{"compound": "K3Te6UY2", "space_group": "C2/m, No. 12", "method": "r2SCAN+rVV10 shifted to the HSE06 gap", "calculated energy difference ΔE (absorption onset minus band gap) [eV]": 0.06, "photon energy at which the direct absorption coefficient reaches 10 μm⁻¹ [eV]": 3.55, "optical absorption coefficient for vertical transitions at a wavelength of 589 nm [per μm]": 3.0, "photovoltaic efficiency limit of a 0.5 μm film from direct optical transitions [%]": 28.0}
{"compound": "F6PdRh", "space_group": "P21/c, No. 14", "method": "r2SCAN shifted to the HSE06 gap", "calculated energy difference ΔE (absorption onset minus band gap) [eV]": 0.01, "photon energy at which the direct absorption coefficient reaches 10 μm⁻¹ [eV]": 1.74, "optical absorption coefficient for vertical transitions at a wavelength of 589 nm [per μm]": 37, "photovoltaic efficiency limit of a 0.5 μm film from direct optical transitions [%]": 28.9}